DFT results

We ran r2SCAN on BCo2RhSc (No. 123) and found that its B quadrupolar coupling constant CQ (absolute value) is 0.088 MHz and its position of the highest-frequency peak in the boron NQR spectrum is 0.044 MHz. We ran r2SCAN on Ag3Ca2Zn (No. 8) and found that its elastic stiffness C44 is 21.1 GPa, its elastic stiffness C55 is 21.0 GPa, its elastic stiffness C66 is 21.0 GPa, its elastic stiffness C15 is 3.8 GPa, its elastic stiffness C25 is 11.3 GPa and its elastic stiffness C35 is 1.6 GPa.